AlB2-type VB2; SCAN; density of states within about 0.4 eV of the Fermi level 0.372 states/eV per atom
CoMoTi2 in P4/mmm, No. 123; rev-vdW-DF2; net moment 0.1 μB/atom